PBEsol+DMFT at 600 K with a fixed double counting run on filled skutterudite Fe₄SrSb₁₂ finished: magnetic-ion contribution to the states at the poorer edge of the DMFT gap (0 if there is no gap or a wide band sets it) = 0.00 %
r2SCAN meta-GGA run on ScGe3N5 [P21/m] finished: volume per atom = 12 A^3/atom
r²SCAN+rVV10 run on Pd₅Te₄ [C2, monoclinic] finished: magnetic moment per atom = 0.0 μ_B/atom
r2SCAN meta-GGA run on ordered Ba₂Mg₀.₅Zn₀.₅IrO₆ [P2₁/m, monoclinic] finished: volume per atom = 14 A^3/atom